compound	space group	case	functional	energy relative to the unstrained cell [meV/atom]	uniaxial stress, positive in tension [GPa]
ZnAlSbTe	R3m	ε = +2% along [1-100], all other strain components zero	r2SCAN meta-GGA	3.368	1.828